First-principles data

SrMgZn (space group P4/nmm, No. 129), (100) surface plane, 9.0 Å thick layer; r2SCAN+rVV10+SOC; surface energy per unit area 0.77 J m-2
Ba4As (space group I4/m, No. 87), neutral point defect Ba_i, 25-atom cell, Ba-rich growth conditions; PET-OMat-S (machine-learned potential); E_f 1.37 eV